Calculated properties

hexagonal ScInO3 (P63/mmc) was studied in PBE0, where its theoretical minimum direct energy gap equals 4.417 eV. Measurements on SiC (phase not stated) find a bulk modulus of 230.2 GPa (Birch-Murnaghan fit to 68.4 GPa with K0' = 4, diamond anvil cell compression). Within GFN1-xTB (tight binding), rhombohedral SiC (carborundum) (R-3m) is found to have a compression modulus of 197 GPa. Within DFT-PBE, rhombohedral Fe2BiLaO6 (R3) (-4.5% biaxial strain in the (11-20) plane) is found to have a lattice parameter c of 13.17 Å, a crystal density of 7.759 g/cm³, an average nearest-neighbor distance of 2.023 Å, a shortest O–neighbor distance in the first coordination shell of 1.911 Å, a maximum distance from O to its first-shell neighbors of 2.143 Å and a strain perpendicular to the (11-20) plane of 3.780 %. Within DFT-PBE, tetragonal InTlMg2H6 (P4/mmm) (+1.2% biaxial strain in the (100) plane) is found to have a lattice parameter c of 16.28 Å, a crystal density of 4.712 g/cm³, an average nearest-neighbor distance of 2.177 Å, a shortest In–neighbor distance in the first coordination shell of 2.829 Å, a maximum distance from In to its first-shell neighbors of 2.858 Å and a strain perpendicular to the (100) plane of -0.873 %.